When Bi₂Mg₂Ba (space group #164) is calculated with hybrid DFT (HSE06), the calculated band gap is 1.0 eV.
When Fe5Ni2 (space group C2/m) is calculated with DFT-LDA, the net magnetic moment is 2.1 μB per atom.
We ran hybrid DFT (HSE06) on Sn₂SbVO₆ (space group #38) and found that its calculated smallest direct gap is 2.210 eV.
We ran DFT (PBE) on LiAuCl2 (space group R-3m) (at 9 GPa) and found that its volume is 17 Å³ per atom.
When TaLuS2 (space group P-6m2) is calculated with DFT (PBE), the formation energy is -1.0 eV per atom.
We ran DFT (PBE) on Ti₃NbSi₈ (space group #25) (+2% uniaxial strain along [100], other dimensions held) and found that its calculated band gap is 0.0 eV.
When AlCo₂Mo (space group #225) (-1.5% uniaxial strain along [001]) is calculated with EAM (force field), the energy relative to the unstrained cell is 0.365 meV/atom and the uniaxial stress, positive in tension is -0.607 GPa.
We ran r2SCAN+rVV10 on AlLuLa₂O₆ (space group #12) and found that its hole mass (harmonic mean over directions) is 1.378 m_e.